{"formula": "LiRh3", "sg": "Imm2, no. 44", "case": "(011) top surface, current along [100], single crystal with fully diffuse surfaces", "xc": "r2SCAN + a Boltzmann size-effect model", "remark": "not checked against measurements; its bulk resistivity comes from a calculation that missed its lab check", "thin-film resistivity at 295 K (5 nm thick) [μΩ cm]": 9.98, "thin-film resistivity at 295 K (10 nm thick) [μΩ cm]": 8.76, "thin-film resistivity at 295 K (20 nm thick) [μΩ cm]": 8.09}